{"compound": "C17H13F3O5S", "space_group": "P-1", "system": "at 1 GPa", "method": "rVV10", "remark": "doubtful", "lattice constant a [Å]": 7.943}
{"compound": "orthorhombic GeSi₄C", "space_group": "Imm2, #44", "system": "+0.8% uniaxial strain parallel to [010]", "method": "r²SCAN", "lattice constant a [Å]": 3.630, "lattice constant b [Å]": 10.98, "lattice constant c [Å]": 5.121, "density [g/cm³]": 3.205, "mean distance to the nearest neighbour [Å]": 2.076, "shortest distance from Si to its first shell of neighbours [Å]": 1.899}
{"compound": "monoclinic HgZn₃SSe₃", "space_group": "Cm, #8", "system": "(001)-plane biaxial strain: +2.4%", "method": "r²SCAN", "lattice constant a [Å]": 13.75, "lattice constant b [Å]": 4.121, "lattice constant c [Å]": 6.895, "density [g/cm³]": 5.777, "mean distance to the nearest neighbour [Å]": 2.445, "shortest distance from Zn to its first shell of neighbours [Å]": 2.358}
{"compound": "rhombohedral CaBi₂TiO₆", "space_group": "R3, #146", "system": "at 4 GPa", "method": "HSE", "lattice constant a [Å]": 5.738, "lattice constant c [Å]": 14.22, "density [g/cm³]": 7.397, "mean distance to the nearest neighbour [Å]": 2.056, "shortest distance from O to its first shell of neighbours [Å]": 1.884, "longest distance from O to its first shell of neighbours [Å]": 2.362}
{"compound": "hexagonal BaPt₃Cu₂", "space_group": "P6/mmm, #191", "system": "-1.2% uniaxial strain parallel to [0001]", "method": "r²SCAN", "lattice constant a [Å]": 5.538, "lattice constant c [Å]": 4.055, "density [g/cm³]": 13.10, "mean distance to the nearest neighbour [Å]": 2.685, "shortest distance from Ba to its first shell of neighbours [Å]": 3.198, "longest distance from Ba to its first shell of neighbours [Å]": 3.432}
{"compound": "HfTi2C2", "space_group": "P3m1", "system": "at 10 GPa", "method": "r²SCAN", "lattice constant a [Å]": 3.091, "lattice constant c [Å]": 15.16, "density [g/cm³]": 7.892, "mean distance to the nearest neighbour [Å]": 2.115, "shortest distance from Hf to its first shell of neighbours [Å]": 2.157, "longest distance from Hf to its first shell of neighbours [Å]": 2.283}
{"compound": "Ag4Mg5Ga", "space_group": "P4/mmm", "method": "GGA-PBEsol", "remark": "doubtful: the k-mesh, or the interpolation on it, may be too coarse", "lattice constant a [Å]": 3.223, "lattice constant c [Å]": 17.26}
{"compound": "hexagonal Nb₄Au₃", "space_group": "P6/mmm, #191", "method": "r²SCAN", "lattice constant a [Å]": 5.314, "lattice constant c [Å]": 5.106, "density [g/cm³]": 12.80, "mean distance to the nearest neighbour [Å]": 2.663}